Calculated properties

At the HSE06 on r2SCAN geometries level, an In atom (neighbours O at 2.08, 2.09, 2.23, 2.23 and 2.25 Å; nearest metal Zn at 3.08 Å; 2.18 Å from the defect) at an O vacancy (charge +1; the missing O was bonded to 1 In and 2 Ga; nearest metals Ga at 1.7 Å, In at 2.2 Å, Ga at 2.5 Å, Zn at 3.0 Å and Ga at 3.5 Å) in low-density non-crystalline InGaZnO4 (mass density 5.53 g/cm³) (remark: a learned potential made the glass; it may ionize in a larger cell; this form is never the stable one in HSE06) shows a net s spin on the atom (in its PAW sphere) of 0.025 electrons, a net p spin on the atom (in its PAW sphere) of 0.019 electrons and a net d spin on the atom (in its PAW sphere) of 0.009 electrons. According to r2SCAN+rVV10, the reaction Si-O + H2O → Si-OH + H-O of one molecule with one Si-O bond in SiO2 with an amorphous structure (at one 1.61 Å bond picked for a low transition state, with the attacked Si bonded to 4 O, and the leaving O to 2 Si at an angle of 132° to the bond, with the molecule beside it, before it reacts) (remark: a learned potential made the glass) has a distance from the attacked Si to the leaving O of 1.61 Å, a distance from the attacked Si to the molecule's O of 3.77 Å, a distance from the molecule's O to the transferred H of 0.97 Å and a distance from the leaving O to the transferred H of 3.02 Å. At the r2SCAN+rVV10 level, the reaction Hthd → thd* + H* (by O-H scission; Hthd = 2,2,6,6-tetramethyl-3,5-heptanedione (enol)) on bare W(110) (1.48 nm² cell) shows a Bader charge of the reacting W atom at the transition state of 0.40 e and a Bader charge of the reacting H atom at the transition state of 0.24 e. At the r2SCAN + spin-orbit coupling level, YPtIn [P-62m, hexagonal] (r2SCAN structure) shows a ballistic conductance per area (across the (0001) plane) of 0.531 ×10¹⁵ S/m², a ballistic conductance per area (across the (10-10) plane) of 0.299 ×10¹⁵ S/m², a ballistic conductance per area (across the (11-20) plane) of 0.302 ×10¹⁵ S/m² and a ballistic conductance per area (across the (10-11) plane) of 0.515 ×10¹⁵ S/m². At the r²SCAN level, S at the bcc Mo Σ13 (431)[-111] symmetric tilt boundary (substituting on the most open Mo site, one solute atom per 1.01 nm²) (remark: this method missed its lab check; the solute relaxes over 1 Å off that site) shows a segregation energy from a substitutional site in bulk Mo (negative if bound) of -0.85 eV. At the HSE06 level, missing O atom near the interface of an Al2O3 film on Ge(001) (1.4 Å into the amorphous Al2O3 from interface 1, the upper (001) face of Ge against Al2O3, at a site bonded to 1 Al + 1 Ge, Fermi level at the VBM of Ge, against O2 molecules) (remark: one site in one model; includes a wider rearrangement of the stack; not checked against measurements) shows a formation energy (charge 0) of 2.35 eV. At the PBEsol on HSE06 geometries level, C_i in gallium arsenide (charge +1, spin 1/2, about C2v symmetry, nucleus: As with 1 C at 1.92 Å and 3 Ga at 2.46 to 2.61 Å, 1.92 Å from the atom with the most spin, mean of 2 alike) shows a quadrupole coupling eQVzz/h of ⁷⁵As of 73.0 MHz and a net spin on the atom (in its Voronoi cell) of 0.024 electrons. At the DD-r2SCAN level, vanadium incorporated on the Si sublattice in beta-silicon nitride (net spin 2 μB at charge -1 and 3 μB at charge -2) (remark: such values missed their lab check) shows a vertical emission energy if radiative (electron capture at charge -1) of 0.61 eV, a vertical photoionization energy (electron release from charge -2) of 2.19 eV, a vertical emission energy if radiative (hole capture at charge -2) of 4.76 eV and a vertical photoionization energy (hole release from charge -1) of 6.34 eV.